Within PBE0, SrCaAsBr (space group Pmm2) (using the SrCaAsI cell parameters) is found to have a calculated smallest direct gap of 2.131 eV.
B1 indium(III) nitride was studied in DFT-LDA, where its Poisson's ratio ν$_{H}$ in the Hill approximation equals 0.246, its longitudinal sound velocity v$_{l}$ (polycrystalline) equals 6.217 km/s, its aggregate shear-wave velocity V$_{S}$ equals 3.611 km/s and its Debye temperature from elastic wave velocities equals 515.2 K. Experimentally, InN (P63mc) has a Debye temperature of 660 K (calorimetric, fit over narrow temperature range, heat capacity Debye fit).
Within r²SCAN+D3(BJ), Zr$_{4}$HfO$_{10}$ (space group Immm) is found to have a calculated band-gap energy of 3.91 eV.
TaMoS$_{2}$Se$_{2}$ (space group P3m1) (biaxial ε$_{∥}$ = -1.5%, (0001) plane) was studied in PBE+D3(BJ), where its volume equals 18.8 A^3/atom.
Mn3CuZn4 (space group Cmmm) (+3.6% shear strain between [010] and [001]) was studied in GGA-PBEsol, where its calculated band-gap energy equals 0.00 eV.
Within GGA-PBEsol, GaSc4N5 (space group I4/m) is found to have a wavenumber of the lowest-lying optical phonon at the Brillouin zone centre (negative if imaginary) of 100.0 1/cm, a mean electronic dielectric constant ε$_{∞}$ of 10.75 and an orientationally averaged refractive index in the long-wavelength limit of 3.278.
Within GGA-PBEsol, Pb7S4Se3 (space group R-3m) (R-3m order with 14% unlike pairs) is found to have an E$_{f}$ of -0.55 eV atom⁻¹.
Within WC, Fe4Co3Ni (space group P4/mmm) (+1.5% uniaxial strain along [110], other dimensions held) is found to have a density of electronic states g(E) within roughly 0.2 eV on either side of the Fermi level of 1.057 states/eV per atom, a spin polarisation near the Fermi level of -71.40 % and a maximum local spin moment of 2.802 μB.